Within PBEsol ΔSCF on HSE06 geometries, a Si atom (bonded to 2 O at 1.59 to 1.61 Å, 1 F at 1.61 Å and 1 Si at 2.38 Å; bonded to the added F; 0.6 Å into the Si from the interface) at a regular Si-Si bond with added 2 F (charge 0; 1.1 Å into the Si from the interface) in a stack of SiO2 on Si(001) (model 2) (remark: atoms' shifts narrowly missed their lab check; one small model of the interface; the frozen core made Si's shifts 12% too large in test molecules) is found to have a core-level Si 2p binding-energy shift (relative to the same atom without the defect) of 0.90 eV, an initial-state part of the Si 2p shift (relative to the same atom without the defect) of 0.39 eV and a final-state (screening) part of the Si 2p shift (relative to the same atom without the defect) of 0.51 eV.
A Si atom (bonded to 4 C at 1.80 to 1.91 Å; 1.8 Å from the defect's centre; 1.4 Å into the 4H-SiC from the interface at the C face (000-1) of 4H-SiC) at a C dangling bond (backed by three Si) (charge -1; 0.8 Å into the 4H-SiC from the interface at the C face (000-1) of 4H-SiC) in a stack of SiO2 on 4H-SiC(0001) and (000-1) (model 2) was studied in HSE06 ΔSCF (remark: atoms' shifts narrowly missed their lab check; one small model of the interface; the frozen core made Si's shifts 12% too large in test molecules), where its core-level Si 2p binding-energy shift (relative to the mean line inside the 4H-SiC without the defect) equals -0.79 eV.
A pair made of a germanium substitutional and a sodium interstitial in Si-I (charge +1, atom: Si with 3 Si at 2.35 to 2.43 Å, 1 Ge at 2.48 Å and 1 Na at 2.79 Å, 2.5 Å from the defect) was studied in PBEsol ΔSCF on r2SCAN geometries (remark: such values missed their lab check; one k-point can split like atoms by about 0.3 eV; the frozen core may make Si's shifts 10 to 20% too large), where its core-level Si 2p binding-energy shift (relative to the perfect crystal) equals 0.38 eV.